{"formula": "diamond cubic Si", "sg": "Fd-3m", "case": "substitutional zinc, neutral, 2 unpaired electrons", "xc": "r2SCAN meta-GGA", "remark": "rough, as its electronic state depends on the k-points", "nearest-neighbor Zn–Si distance [Å]": 2.32, "Zn–Si distance (2nd to 4th nearest Si atoms) [Å]": 2.41}